When the reaction N(CH3)2* → CH3NCH2* + H* on Al-terminated D023-ZrAl3(110) is calculated with optB88-vdW//rev-vdW-DF2 (remark: not checked against measurements), the reaction energy with each species adsorbed separately is 0.95 eV.

We ran r2SCAN+rVV10//rev-vdW-DF2 on the reaction Al(acac)(CH3)2* → Al(CH3)2* + acac* on Al/Cu-terminated η2-CuAl(001) (axes b < c < a) (acac: acetylacetonate) (remark: this method puts whole depositions too far uphill) and found that its reaction energy with each species adsorbed separately is 0.97 eV.

When the reaction C(CH3)3* → H* + CH2C(CH3)2(g) (β-hydride elimination; the group's β H atom goes to a surface As atom that is two bonds from its site) at the two atoms of one dimer (As-C(CH3)3 and bare As) on otherwise clean AlAs(001)-c(4×4)β (the dimer is the middle one of its block, 1.28 nm² cell) is calculated with rev-vdW-DF2//r2SCAN+rVV10 (remark: not checked against measurements), the net reaction energy to the desorbed, separated products is 1.19 eV, the energy change of reaction up to the adsorbed products is 0.87 eV and the E_des of the gaseous product is 0.32 eV.

We ran rev-vdW-DF2 on cyclo[CCHCHCHCH]* + * → cyclo[CCCHCHCH]* + H* over Ir(100) (remark: not checked against measurements) and found that its reaction energy with each species adsorbed separately is -0.08 eV.

When the reaction NH3* + Br* → NH2* + HBr* on Si/Ti-terminated C54-TiSi2(131) (axes a < b < c) is calculated with rev-vdW-DF2 (remark: not checked against measurements), the reaction energy with each species adsorbed separately is 1.76 eV.

When the reaction Al(N(CH3)2)3Cl* → Al(N(CH3)2)3* + Cl* on Al-terminated Ni2Al3(10-11) is calculated with optB88-vdW//rev-vdW-DF2 (remark: this method puts whole depositions too far uphill), the reaction energy with each species adsorbed separately is -0.38 eV.

When the surface reaction CH3CH2CH2C_ads → CH3CH2CHC_ads + H_ads on RuAl(110), Al/Ru termination is calculated with r2SCAN+rVV10//rev-vdW-DF2 (remark: not checked against measurements; the slab's lower magnetic state isn't used), the reaction energy with each species adsorbed separately is -0.04 eV.

When CH3CH2I* → C2H5* + I*, Ru(0001), 3.1 Me-amd nm⁻² precoverage (1.59 nm² cell, Me-amd: N,N'-dimethylacetamidinate) is calculated with optB88-vdW//rev-vdW-DF2 (remark: not checked against measurements), the reaction energy with each species adsorbed separately is -1.26 eV.

We ran RPBE//rev-vdW-DF2 on the reaction CH2N* → CH2* + N* on Ni/Si-terminated NiSi(010) (axes b < a < c) (remark: not checked against measurements) and found that its reaction energy with each species adsorbed separately is -0.85 eV.

When the etch step (*O)2SiF2 + HF(g) + NH3(g) → (*O)SiF3 + *OH + NH3(g) (HF breaking the Si-O back bond, with NH3 as the proton's relay) on a-SiO2, surface OH number density = 4.1 per nm² (initial first coordination shell of one Si: F at 1.58, 1.58 Å and O at 1.59, 1.61 Å, in-plane cell area 1.45 nm²) is calculated with HSE06-D3(BJ)//r2SCAN+rVV10 (remark: not checked against measurements; one patch of a glass that a learned potential made; one site of one small amorphous model; the reference surface relaxed to a lower form; the surface is metastable, as it has a lower form), the ΔE_rxn (separated reactants → separated products) is -0.27 eV and the reaction energy from the separated reactants to the separated products, at the best site found is -0.48 eV.

We ran RPBE//rev-vdW-DF2 on the reaction iPr-dad* → CH3CH(CH3)NCHCH* + CH3CH(CH3)N* on Al-terminated NiAl(100) (iPr-dad: 1,4-diisopropyl-1,4-diazabutadiene) (remark: not checked against measurements) and found that its reaction energy with each species adsorbed separately is -1.13 eV.

We ran optB88-vdW//rev-vdW-DF2 on the reaction N2H4* → 2 NH2* on Rh(211) precovered with 1.7 (MeCp) per nm² (cell cross-section 1.78 nm^2) (remark: not checked against measurements; the layer has a lower arrangement that the search missed) and found that its reaction energy with each species adsorbed separately is -2.26 eV.

When the surface reaction CH3OH_ads → CH3O_ads + H_ads on Mo(110) with 3.6 × 10¹⁴ cm⁻² of preadsorbed PF3 (cell cross-section 1.12 nm^2) is calculated with rev-vdW-DF2 (remark: not checked against measurements), the reaction energy with each species adsorbed separately is -1.40 eV.

When the etch step (*Ge)3GeBr + Cl2(g) → (*Ge)2GeBrCl + *GeCl (Cl2 breaking the Ge-Ge back bond) on Ge(111) terminated with one Br per outermost Ge atom (1.25 nm^2 surface supercell) is calculated with RPBE//r2SCAN+rVV10 (remark: not checked against measurements; other bonds change too), the energy change from the separated reactants to the product is -0.49 eV.

When the reaction cyclo[C(CH2CH3)(SiI3)CHCHCHCH]* → cyclo[C(CH2CH3)(SiI2)CHCHCHCH]* + I* on Co/Si-terminated CoSi2(110) is calculated with r2SCAN+rVV10//rev-vdW-DF2 (remark: not checked against measurements), the reaction energy with each species adsorbed separately is -2.43 eV.

We ran optB88-vdW//rev-vdW-DF2 on the reaction MoH2Cp2* + H* → MoH2(Cp)* + CpH* on Mo/Si-terminated tetragonal MoSi2(110) (remark: this method puts whole depositions too far uphill) and found that its reaction energy with each species adsorbed separately is -0.53 eV.